## Ru(tmm)(CO)3 adsorbed on Al-terminated RuAl(100) precovered with 1.9 tmm per nm², 1.61 nm² cell, tmm: trimethylenemethane
rev-vdW-DF2 results
r$_{max}$(C–O), adsorbate-internal bonds: 1.34 Å